According to PBEsol, monoclinic Lu2BiAsO8 [C2, #5] (remark: without LO-TO splitting) has a highest phonon wavenumber at q = 0 (without LO–TO splitting) of 753 1/cm. According to r²SCAN, tetragonal ordered In0.5Ga0.5BN2 [I-42m, #121] has a cell parameter a of 4.084 Å, a cell length c of 8.821 Å, a D_calc of 5.918 g/cm^3 and a mean NN distance of 1.748 Å. At the PBEsol level, monoclinic BiSb3O8 [C2, #5] shows a calculated electronic band gap of 2.48 eV. According to r²SCAN, CuInZrSe3 [P21/m] has a formation energy from the elements of -0.96 eV/atom.